DFT results

| Formula | Space group | Case | Method | Remark | Highest power factor over relaxation time (300 K) [×10¹⁰ W/(m K² s)] | Highest power factor over relaxation time (600 K) [×10¹⁰ W/(m K² s)] | Highest power factor over relaxation time (900 K) [×10¹⁰ W/(m K² s)] |
|---|---|---|---|---|---|---|---|
| alpha-LaS2 | P21/c | electrons | r²SCAN + SOC | The undoped crystal's own electrons and holes change the coefficient by 10 μV/K or more up to 10¹⁸ per cm³ at 900 K, and the second set's often at heavier doping and lower temperature too. Those values hang on the gap, and on giving electrons and holes the same relaxation time. r2SCAN usually makes a gap too narrow. HSE06 gives these bands a gap of 1.33 eV | 2.9 | 7.9 | 14 |